| compound | space group | theory | lowest zone-center optical phonon frequency (negative if imaginary) [cm⁻¹] |
|---|---|---|---|
| ZrTaSiN | R3m | MACE-MPA-0 (machine-learned potential) | 94.62 |